DFT results

Pb2GeO4 [I4/mmm]
functional: DFT-PBEsol
remark: doubtful: the cell is unstable against strain in DFT
elastic constant C11: 191.7 GPa
elastic constant C12: 81.25 GPa
elastic constant C13: 80.72 GPa
elastic constant C33: 182.3 GPa
elastic constant C44: -25.02 GPa